MnNiAs2O6 [R3m]
functional: rSCAN
remark: doubtful: it includes the strain energy of another functional's geometry
mixing energy relative to MnAsO3 and NiAsO3 in the R3m structure: -87.96 meV/atom